Computed values

At the r2SCAN level, an O atom (bonded to 1 In, 1 Ga and 1 Zn; 2.15 Å from the defect) at interstitial H (charge -1; as a hydroxyl; nearest metals In at 2.5 Å, In at 2.7 Å, Zn at 2.8 Å, In at 2.8 Å and In at 3.1 Å) in underdense amorphous InGaZnO4 of density 5.24 g/cm³ (remark: not checked against measurements; a learned potential made the glass; metals trap two of the electrons, and in HSE06 such forms are almost never as stable as charge +1; includes a lasting rearrangement of the glass; without the cell's charged background, about 0.2 eV higher per unit of positive charge; with the core hole its sign may differ) shows an initial-state O 1s binding-energy shift (relative to its element's mean in the defect-free film) of -0.10 eV and an initial-state O 1s binding-energy shift (relative to the same atom without the defect) of -0.49 eV.